Calculated properties

Q: What does LDA give for Ni3GaBi (#187)?
A: The density of states within about 0.2 eV of the Fermi level is 0.638 states/eV per atom.

Task: estimate the PBEsol result for W3Re (#10).
Answer: density of states within about 0.2 eV of the Fermi level 0.715 states/eV per atom, mean Fermi velocity 6.109 10⁵ m/s, shear modulus (Hill average) 154.1 GPa, Young's modulus (Hill average) 401.4 GPa, Poisson's ratio (Hill average) 0.302 and longitudinal speed of sound in a polycrystal 5.234 km/s